{"formula": "α-AlF3(01-12) at the hexacoordinated surface site", "case": "reaction AlI* + 2 F* → Al vacancy + AlF2I(g) at a top Al atom (originally bonded to 6 F), 1.92 nm² surface cell", "xc": "r2SCAN+rVV10", "remark": "not checked against measurements", "desorption energy of the volatile etch product [eV]": 5.57}
{"formula": "ZnF2(101)", "case": "reaction ZnCl* + F* → Zn vacancy + ZnFCl(g) at a top Zn atom (originally bonded to 5 F), 1.32 nm² surface cell", "xc": "ωB97M-V//r2SCAN+rVV10", "remark": "not checked against measurements", "desorption energy of the volatile etch product [eV]": 3.31}
{"formula": "(100) surface of β-ZrF4", "case": "reaction Zr(OH)2* + 2 F* → Zr vacancy + ZrF2(OH)2(g) at a top Zr atom (originally bonded to 6 F), 1.54 nm² surface cell", "xc": "ωB97M-V//r2SCAN+rVV10", "remark": "not checked against measurements", "desorption energy of the volatile etch product [eV]": 3.97}
{"formula": "F-covered monoclinic ZrO2(-111), 18.0 F atoms/nm²", "case": "reaction Zr(hfac)2* + 2 F* → Zr vacancy + ZrF2(hfac)2(g) at a top Zr atom (originally bonded to 6 F; already out on the surface, 6.4 Å from its lattice site), rebuilt surface, 1.33 nm² simulation cell", "xc": "rev-vdW-DF2//r2SCAN+rVV10", "remark": "not checked against measurements; crowded by its periodic images; the last uptake includes an O atom's return to its site; the surface has many rebuilt forms, and lower ones may exist; the surface is metastable, as it has a lower form", "desorption energy of the volatile etch product [eV]": 2.60}